Simulation summary

| crystal | space group | system | method | remark | surface energy [J/m^2] |
|---|---|---|---|---|---|
| thortveitite-type indium disilicate | - | (20$\bar{1}$) face | r²SCAN+rVV10 | - | 1.41 |
| GaRh$_{3}$Mg$_{3}$ | Cmmm | (110) face, another cut | LDA | - | 1.55 |
| NaGaSiO4 | P63 | (11-21) surface | r²SCAN | perhaps lowered by a distortion | 1.29 |
| CaBa$_{2}$SeO$_{6}$ | Fm$\bar{3}$m | (100) face | r²SCAN | - | 0.98 |
| K4MgBr6 | R-3c | (01-11) surface | r²SCAN+rVV10 | perhaps lowered by a distortion | 0.31 |
| brownmillerite-type dicalcium aluminate | - | (010) face | r²SCAN+rVV10 | - | 1.81 |
| CaCs$_{4}$I$_{6}$ | R$\bar{3}$c | (10$\bar{1}$0) face | r²SCAN+rVV10 | - | 0.24 |
| Ir$_{3}$Ti$_{2}$Li | P$\bar{3}$m1 | (12$\bar{3}$2) face | r²SCAN | - | 2.75 |
| CaPt7(SO4)8 | P-1 | (102) surface | r²SCAN | may be polar | 0.60 |
| Pd$_{2}$ScCa | P4/mmm | (001) face | r²SCAN | - | 1.00 |
| ZnMg$_{3}$Te$_{4}$ | I$\bar{4}$2m | (001) face | r²SCAN+rVV10 | - | 0.62 |
| Ag$_{4}$Sr$_{3}$Ba | Pm | (20$\bar{1}$) face | r²SCAN | - | 0.52 |
| 3R-TaS2 | R3m | (0001) surface | r²SCAN+rVV10 | - | 0.19 |
| Fe$_{7}$Ca$_{2}$O$_{11}$ | C2/m | (102) face | r²SCAN+U+rVV10 | - | 1.30 |
| Co$_{5}$SiB$_{2}$ | I4/mcm | (213) face | r²SCAN | - | 2.37 |
| Nb$_{4}$Ba$_{3}$O$_{12}$ | Im$\bar{3}$m | (310) face | r²SCAN+rVV10 | - | 1.40 |
| Au$_{4}$Cu$_{3}$Pd | P4/mmm | (103) face | r²SCAN | - | 1.22 |
| In$_{2}$C$_{3}$N$_{6}$ | R$\bar{3}$c | (01$\bar{1}$2) face | r²SCAN+rVV10 | - | 0.60 |
| Bi$_{2}$CuNi | P$\bar{3}$m1 | (11$\bar{2}$1) face, no spin | r²SCAN | - | 0.72 |
| RhCd$_{7}$Hg$_{8}$O$_{16}$ | C2/m | (130) face | r²SCAN | - | 0.53 |
| Ta5W2 | R-3m | (10-14) surface | r²SCAN | - | 3.14 |
| Co$_{2}$FeMn | Fm$\bar{3}$m | (331) face | r²SCAN | - | 2.75 |
| CNSF5 | Pnma | (210) surface, another cut | r²SCAN+rVV10 | - | 0.10 |
| In$_{3}$Cu$_{3}$O$_{8}$ | P2$_{1}$/c | (001) face | r²SCAN | - | 0.87 |